PBE predicts that Ce2Sb (I4/mmm) has a net magnetic moment of 0.51 μB per atom.
HSE06 predicts that CuNd2O4 (I4/mmm) ((001)-plane biaxial strain: -0.75%) has a net magnetic moment of 0.79 μB per atom.
HSE06 gives MnRbCsH6 (F-43m) (lattice parameters set to CsKMnH6 values) a net magnetic moment of 0.33 μB per atom.
PBE predicts that Au3Fe3O8 (R32) ((0001)-plane biaxial strain: -2%) has a net magnetic moment of 0.57 μB per atom.
PBE+U predicts that Pd2PrSb2 (I4/mmm) has a net magnetic moment of 0.47 μB per atom.
r2SCAN gives hexagonal FeTe (-1% uniaxial deformation along [0001]) a net magnetic moment of 1.05 μB per atom.
r2SCAN gives Ni6PtRu (Pmm2) a net magnetic moment of 0.84 μB per atom.
LDA gives Ni6CoMn (P4/mmm) ((001)-plane biaxial strain: -1.6%) a net magnetic moment of 1.04 μB per atom.